Calculated properties

| Formula | System | Method | Remark | Closest Sc(ads)–Si(surf) contact [angstrom] | Shortest bond between an Sc atom of the adsorbate and an Sc atom of the surface [angstrom] | Closest N(ads)–Sc(surf) contact [angstrom] | Length of the Sc–N bond in the adsorbed state [angstrom] | Maximum C–N bond distance in the adsorbate [angstrom] | Maximum Sc–C bond distance in the adsorbate [angstrom] |
|---|---|---|---|---|---|---|---|---|---|
| Sc(Me-amd)2 adsorbed on Sc/Si-terminated ScSi(010) (axes c < a < b) | Me-amd: N,N'-dimethylacetamidinate | rev-vdW-DF2 | the program warned about an electronic state | 2.55 | 3.25 | 2.22 | 2.26 | 1.46 | 2.40 |